Simulation summary

We ran r2SCAN meta-GGA on an O atom (of a hydroxyl; neighbours Ga at 2.09 Å (which has 5 O), In at 2.11 Å (5 O), Zn at 2.23 Å (5 O); H at 0.991 Å; 0.99 Å from the defect) at interstitial H (charge +1; as a hydroxyl; nearest metals In at 2.5 Å, Ga at 2.6 Å, Ga at 2.7 Å, Zn at 2.7 Å and In at 3.0 Å) in a-InGaZnO$_4$ (remark: such values missed their lab check; a learned potential made the glass) and found that its ¹⁷O NMR quadrupolar coupling parameter C_Q is -4.73 MHz and its electric field gradient asymmetry parameter is 0.85.